Simulation summary

Calculations on SiHCl3 adsorbed on methylated a-SiO2 (SiOCH model) with 2.8 Si-CH3 and 1.4 OH per nm² (supercell area of 1.45 nm²) with rev-vdW-DF2//r2SCAN+rVV10 (remark: not checked against measurements; one patch of a glass that a learned potential made; the slab may have a lower form) yield a molecular adsorption energy, E(surface + molecule) − E(surface) − E(molecule) of -0.46 eV.
With optB88-vdW//r2SCAN+rVV10, we obtain for NH3 adsorbed on a full inhibitor layer of (dimethylamino)trimethylsilane (bound by SiMe3(NMe2) → SiC5H14N* + ½ H2; 2.0 per nm²) on clean W(110) surface (supercell area of 1.48 nm²) (remark: r2SCAN+rVV10 missed its lab check on layers' densities and losses; includes a rearrangement of the surface) a molecular adsorption energy, E(surface + molecule) − E(surface) − E(molecule) of -0.38 eV.
With rev-vdW-DF2//r2SCAN+rVV10, we obtain for (2,4-dimethylpentadienyl)(ethylcyclopentadienyl)ruthenium adsorbed on a full inhibitor layer of acetylacetone (enol) (bound by Hacac + NH2* → C5H7O2* + NH3; 3.4 per nm²), less one molecule per cell, on a-Si3N4 with 4.3 NH2/nm² and 4.3 NH/nm² (supercell area of 1.16 nm²) (remark: not checked against measurements; crowded by its periodic images; one patch of a glass that a learned potential made; the slab has a lower form) a molecular adsorption energy, E(surface + molecule) − E(surface) − E(molecule) of -0.79 eV.
Calculations on (1-ethyl-1,4-cyclohexadiene)(ethylbenzene)ruthenium adsorbed on a full inhibitor layer of (dimethylamino)trimethylsilane (bound by SiMe3(NMe2) → SiC5H14N* + ½ H2; 1.9 per nm²), less one molecule per cell, on clean Ru(0001) surface (supercell area of 1.57 nm²) with optB88-vdW//r2SCAN+rVV10 (remark: not checked against measurements) yield a molecular adsorption energy, E(surface + molecule) − E(surface) − E(molecule) of -1.22 eV.